DFT results

crystal  symmetry  functional  remark  ΔE_mix vs. R-3m CaGe2P2 and R-3m CaGe2As2 [meV atom⁻¹]
Ca2Ge4As3P  Pm, No. 6  hybrid DFT (HSE06)  doubtful: it includes the strain energy of another functional's geometry  3.046